{"formula": "MoH2Cp2* → MoH2(Cp)* + (Cp)* on Mo(110) precovered with 11.4 H per nm²", "case": "lateral cell area: 1.75 nm²", "xc": "harmonic transition-state theory on rev-vdW-DF2", "remark": "this method missed its lab check on clean surfaces' barriers; an adsorbate's ring lies on the surface, and has nearly left its metal; an adsorbed state may be short-lived; may be too fast, as any rise to the separated fragments isn't counted", "log10 of the forward rate constant in s⁻¹ (200 °C)": 10.3, "log10 of the forward rate constant in s⁻¹ (300 °C)": 10.7, "log10 of the forward rate constant in s⁻¹ (400 °C)": 11.0}